DFT results

| Compound | Space group | Case | Method | Remark | Result |
|---|---|---|---|---|---|
| Ta₃Nb₃As₅P | Cm, monoclinic | - | LAK | doubtful: it includes the strain energy of another functional's geometry | formation energy -0.7 eV per atom |
| (100) monoclinic AlNbO₄ surface | C2/m, monoclinic | 17.4 Å slab | PET-OMAD-S (machine-learned potential) | - | surface energy 1.5 J/m² |
| SnPb₂CGe₂ | P3m1, trigonal | neutral tin-site vacancy, 24-atom host supercell | PBE | - | density of states within about 0.4 eV of the Fermi level 0.377 states/eV per atom |
| MgS | - | thin (001)-oriented layer, ~10 Å thick | PBE | - | calculated smallest direct gap 3.336 eV |